formula	space group	theory	frequency of ²⁰⁹Bi's highest NQR line [MHz]
BiP2O6	Ccce	r2SCAN+rVV10	317.0
Bi5K11O12	Cm	r2SCAN+rVV10	249.3